First-principles data

We ran r²SCAN on Tb3Cu4Sn4 (Immm) and found that its mean Bader charge on terbium atoms is 1.51 e, its mean Bader charge on copper atoms is -0.36 e and its mean Bader charge on tin atoms is -0.78 e.
We ran r²SCAN on Fr3Lu(PO4)2 (P-3m1) and found that its mean Bader charge on francium atoms is 0.88 e, its mean Bader charge on lutetium atoms is 2.33 e, its mean Bader charge on phosphorus atoms is 3.85 e and its mean Bader charge on oxygen atoms is -1.59 e.
When Sr$_{2}$Ni$_{17}$ (R-3m) is calculated with r²SCAN, the mean Bader charge on strontium atoms is 1.30 e and the mean Bader charge on nickel atoms is -0.15 e.
We ran r²SCAN on La$_{2}$Rh$_{4}$AsP$_{3}$ (P-4m2) and found that its mean Bader charge on lanthanum atoms is 1.59 e, its mean Bader charge on rhodium atoms is -0.39 e, its mean Bader charge on arsenic atoms is -0.16 e and its mean Bader charge on phosphorus atoms is -0.48 e.
We ran r2SCAN+rVV10 on Tl₂CeAg₂Se₄ (C2/m) and found that its mean Bader charge on thallium atoms is 0.57 e, its mean Bader charge on silver atoms is 0.23 e, its mean Bader charge on cerium atoms is 1.81 e and its mean Bader charge on selenium atoms is -0.85 e.
When GdRh4B4 (P42/nmc) is calculated with r²SCAN, the mean Bader charge on gadolinium atoms is 1.72 e, the mean Bader charge on rhodium atoms is -0.31 e and the mean Bader charge on boron atoms is -0.12 e.
We ran r²SCAN on Mg$_{3}$PdIn$_{3}$Ge$_{2}$ (P-62m) and found that its mean Bader charge on magnesium atoms is 1.58 e, its mean Bader charge on palladium atoms is -1.62 e, its mean Bader charge on indium atoms is 0.05 e and its mean Bader charge on germanium atoms is -1.63 e.
We ran r²SCAN on TmNiSn (Pnma) and found that its mean Bader charge on thulium atoms is 1.56 e, its mean Bader charge on nickel atoms is -0.88 e and its mean Bader charge on tin atoms is -0.69 e.